Computed values

Formula; Symmetry; Case; Theory; Density [g/cm³]; Mean distance to the nearest neighbour [Å]; Lattice constant a [Å]; Lattice constant b [Å]; Lattice constant c [Å]; Β of the conventional cell [°]
IrPtSi2 (iridium platinum silicide); P21/c; superlattice with 2/2 periodicity; r2SCAN meta-GGA; 12.58; 2.390; 7.072; 6.057; 5.466; 90.15